Computed values

Q: What does GFN1-xTB (tight binding) give for zinc-blende SiGe (F-43m)?
A: The energy relative to the Pmma order is 18.58 meV/atom.

Task: estimate the PBE result for TaSbO₅ (No. 38).
Answer: energy relative to the Pmma order -6.079 meV/atom